First-principles data

1. Zn3CdSe4 (space group I-42m): PBE+D3(BJ) (remark: doubtful: the cell and its end members may not have kept one structure) formation energy referenced to the P4/nmm phases of ZnSe and CdSe 23.07 meV per atom
2. ZnCdSe2 (space group P-4m2): LDA (VWN) (remark: doubtful: it includes the strain energy of another functional's geometry) formation energy referenced to the P4/nmm phases of ZnSe and CdSe 58.31 meV per atom